Within HSE06, C11H8Cl2N2OS in P-1, triclinic is found to have a calculated least direct gap of 4.38 eV and a calculated band gap with spin-orbit coupling of 4.36 eV.

Within HSE06, KC3O4N3 in C2/m is found to have a calculated band gap of 1.61 eV.

Pd2Cu13 in P-1 was studied in r2SCAN, where its states at the Fermi level per eV per atom of its element (Pd 4d) equals 0.29 and its states at the Fermi level per eV per atom of its element (Cu 3d) equals 0.11.

Within r2SCAN+rVV10, C14H13BrN2OS in P-1 is found to have a mean Bader charge (C) of 0.17 e, a mean Bader charge (H) of 0.12 e, a mean Bader charge (O) of -1.23 e, a mean Bader charge (N) of -1.31 e, a mean Bader charge (S) of -0.03 e and a mean Bader charge (Br) of -0.07 e.